According to evGW0@r2SCAN, Mg2S3TeZn2 (P3m1) has a computed minimum direct energy gap of 1.856 eV.

At the DD-RSH-CAM level, CuLaOS (P4/nmm) (external pressure of 5 GPa) shows a computed minimum direct energy gap of 3.459 eV. In the lab, CuLaOS (tetragonal, P4/nmm) at ambient pressure shows a band gap of 3.14 eV (direct).